At the r²SCAN with HSE06 band edges level, a zinc-on-calcium antisite (ZnCa) in minrecordite (CaZn(CO<sub>3</sub>)<sub>2</sub>) (growth conditions giving the lowest defect formation energy) (remark: further charges may be stable) shows a formation energy with Fermi level at valence band top (charge 0) of 0.43 eV.
At the r²SCAN with HSE06 band edges level, fluorine substituting for oxygen (FO) in CoBO<sub>3</sub> (space group No. 167) (atomic chemical potentials pinned by the products of host decomposition) shows a formation energy with Fermi level in mid gap of 1.41 eV.
At the r²SCAN level, the CuAu-ordered Ga<sub>2</sub>AsP(112) surface (terminated by Ga<sub>2</sub>AsP over Ga<sub>2</sub>AsP) shows an empty surface states below conduction bottom of 0.33 eV and a tensile surface stress averaged over directions of 0.6 N/m.
According to r²SCAN with HSE06 band edges, nitrogen substituting for oxygen (NO) in silver monofluorophosphate (space group No. 15) (Wyckoff position 8f (0.18, 0.34, 0.32), at the chemical potential limit most favorable to the defect) (remark: further charges may be stable) has a formation energy with Fermi level at valence band top (charge 0) of 3.80 eV and a formation energy with Fermi level at valence band top (charge -1) of 5.34 eV.